Calculations on neutral antisite tellurium on the sulfur sublattice (next to 3 Hf) in HfSnS2Te2 in No. 156 (simulation box of 24 atoms) with optB88-vdW yield an average DOS within approximately ±0.4 eV of the Fermi level of 0.297 states/eV per atom.
Calculations on germanium incorporated on the tin sublattice in Y6NiSn2 in No. 189 (1-in-6 replacement) with TM yield an average DOS within approximately ±0.4 eV of the Fermi level of 1.328 states/eV per atom.
Calculations on a neutral palladium vacancy (site 1 of 5) in TiPd14Sn in No. 123 (simulation box of 32 atoms) with DFT-HSE06 yield an average DOS within approximately ±0.4 eV of the Fermi level of 0.675 states/eV per atom.
Calculations on V2Fe3Pt3 in No. 21 with DFT-PBEsol (remark: doubtful) yield an average DOS within approximately ±0.4 eV of the Fermi level of 0.827 states/eV per atom, a spin polarization ratio near the Fermi energy of -38.67 % and a largest atomic spin magnetic moment of 2.375 μ_B.
Calculations on a neutral copper vacancy (next to 3 Ag and 9 Cu) in Ag4Cu3 in No. 166 (simulation box of 28 atoms) with DFT-PBEsol yield an average DOS within approximately ±0.4 eV of the Fermi level of 0.283 states/eV per atom.
Calculations on cadmium incorporated on the gallium sublattice (site 2 of 4) in In4Ga4N7As in No. 6 (x_Cd = 25%) with DFT-PBEsol yield an average DOS within approximately ±0.4 eV of the Fermi level of 0.106 states/eV per atom.
Calculations on a neutral Ag-on-Au antisite in Au3Ag2Bi3 in P63/mcm (32-atom cell) with DFT-HSE06 (remark: doubtful: the cells may differ in a second way, such as a distortion that only some of them made, so their differences needn't come from the stated change) yield an average DOS within approximately ±0.4 eV of the Fermi level of 0.304 states/eV per atom.
Calculations on rhodium incorporated on the platinum sublattice (site 3 of 3) in tetragonal Pt3Al in No. 127 (1-in-24 replacement) with DFT (LDA) yield an average DOS within approximately ±0.4 eV of the Fermi level of 0.577 states/eV per atom.